Simulation summary

Crystal & Symmetry & Method & Single-crystal elastic constant C13 [GPa] & Single-crystal elastic constant C33 [GPa] & Single-crystal elastic constant C44 [GPa] & Hill-averaged Poisson ratio & Empirically estimated Vickers hardness [GPa] & Polycrystalline P-wave velocity [km/s] \\
\hline
ordered In$_{0.4}$Ga$_{0.2}$Al$_{0.4}$N & I$\bar{4}$m2, No. 119 & PBEsol & 140.0 & 224.6 & 114.4 & 0.293 & 12.33 & 7.034 \\